Simulation summary

We ran r2SCAN on YSc2PtGa3Ge2(010) surface (#38) (11.9 Å thick) and found that its γ_surf is 0.88 J/m2.